With MACE-MPA-0 (machine-learned potential), we obtain for Ti2Co3Al3 (space group No. 99) a lowest optical phonon at the zone centre (negative if imaginary) of 143.3 cm⁻¹.
With MACE-MPA-0 (machine-learned potential), we obtain for ZrNi2In5 (space group I4/mmm) a lowest optical phonon at the zone centre (negative if imaginary) of 56.65 cm⁻¹.
Calculations on Ba2Al2O5 (space group No. 71) with MACE-MPA-0 (machine-learned potential) yield a lowest optical phonon at the zone centre (negative if imaginary) of -47.14 cm⁻¹.
Calculations on NaIn2LaP2 (space group No. 164) with PET-OMAD-S (machine-learned potential) yield a lowest optical phonon at the zone centre (negative if imaginary) of 53.46 cm⁻¹.
Calculations on PbHgS2 (space group No. 123) with LDA yield a lowest optical phonon at the zone centre (negative if imaginary) of 35.26 cm⁻¹.
With PET-OMat-S (machine-learned potential), we obtain for Ru4IrNi (space group No. 156) a lowest optical phonon at the zone centre (negative if imaginary) of 74.20 cm⁻¹.
With PET-OMat-S (machine-learned potential), we obtain for Hf2AlSi2 (space group Immm) a lowest optical phonon at the zone centre (negative if imaginary) of 82.10 cm⁻¹.
Calculations on HfTaAl (space group No. 194) with vdW-DF yield a lowest optical phonon at the zone centre (negative if imaginary) of 71.08 cm⁻¹.
Calculations on ZrNiCuSi2 (space group No. 119) with GGA-PBEsol yield a lowest optical phonon at the zone centre (negative if imaginary) of 165.3 cm⁻¹.
Calculations on In4P2BiSb (space group No. 25) with PET-OMat-S (machine-learned potential) yield a lowest optical phonon at the zone centre (negative if imaginary) of 32.29 cm⁻¹.
Calculations on AuCoS2 (space group C2/c) with MACE-MPA-0 (machine-learned potential) yield a lowest optical phonon at the zone centre (negative if imaginary) of 52.49 cm⁻¹.
With BEEF-vdW, we obtain for GeGaBiSe (space group No. 156) a lowest optical phonon at the zone centre (negative if imaginary) of 41.48 cm⁻¹.
With PET-OMat-S (machine-learned potential), we obtain for RhPtAgAl (space group No. 216) a lowest optical phonon at the zone centre (negative if imaginary) of 106.6 cm⁻¹.
Calculations on Mg2HgZnTe4 (space group No. 8) with PET-OMAD-S (machine-learned potential) yield a lowest optical phonon at the zone centre (negative if imaginary) of 20.58 cm⁻¹.
With GGA-PBEsol, we obtain for La2Mo4O15 (space group P21/c) (+0.5% biaxial strain in the (001) plane) a lowest optical phonon at the zone centre (negative if imaginary) of 37.85 cm⁻¹.
Calculations on TiPd6Ge6 (space group P6/mmm) with PET-OMat-S (machine-learned potential) yield a lowest optical phonon at the zone centre (negative if imaginary) of -82.66 cm⁻¹.
Calculations on CrC (space group No. 225) ((001)-plane biaxial strain: -3%, cell clamped out of plane) with r²SCAN (remark: doubtful) yield a lowest optical phonon at the zone centre (negative if imaginary) of 449.6 cm⁻¹.
Calculations on HfVAl2N2 (space group No. 38) with MACE-MPA-0 (machine-learned potential) yield a lowest optical phonon at the zone centre (negative if imaginary) of -88.42 cm⁻¹.
Calculations on NaC9H7O7 (space group No. 2) with r²SCAN yield a lowest optical phonon at the zone centre (negative if imaginary) of 56.23 cm⁻¹, a mean electronic relative permittivity of 2.613 and a long-wavelength refractive index (mean over directions) of 1.616.
With rigid-ion Morse (force field), we obtain for Al2ZrO5 (space group No. 63) a lowest optical phonon at the zone centre (negative if imaginary) of 105.2 cm⁻¹.
Calculations on NpI3 (space group P63/m) with GGA-PBEsol (remark: not the ground state) yield a lowest optical phonon at the zone centre (negative if imaginary) of 55.03 cm⁻¹.
With rVV10, we obtain for C8H16N2O8S2 (space group No. 2) (remark: doubtful: the cell isn't fully relaxed) a lowest optical phonon at the zone centre (negative if imaginary) of 36.76 cm⁻¹.
Calculations on In3Ga4AlN8 (space group Pm) with GFN1-xTB (tight binding) yield a lowest optical phonon at the zone centre (negative if imaginary) of 54.59 cm⁻¹.
Calculations on Ag4HgGe2Te7 (space group No. 9) with MACE-MPA-0+D3(BJ) (machine-learned potential) yield a lowest optical phonon at the zone centre (negative if imaginary) of 15.00 cm⁻¹.